Calculated properties

## one Pd adatom on free-standing monolayer 1H-MoS2 with a 21.8° pentagon-heptagon tilt boundary containing Mo-Mo bonds
RPBE on r2SCAN+rVV10 geometries results
remark: not checked against measurements
E_b for penetration through the sheet, from the landing site: 2.26 eV

## gaseous SnF2Cl2⁺, doublet, cation of: dichlorodifluorotin
ωB97X-D3(BJ) results
Hirshfeld charge of the tin atom: 0.98 e
q_Hirshfeld per F atom: -0.18 e
q_Hirshfeld per Cl atom: 0.19 e
Hirshfeld spin population ρ_spin(Sn): 0.01
Hirshfeld atomic spin population of each F: 0.00
Hirshfeld atomic spin population of each Cl: 0.50